DFT results

Within DFT-HSE06, Hg3GeF6 in C2/m is found to have a theoretical direct band gap of 2.96 eV.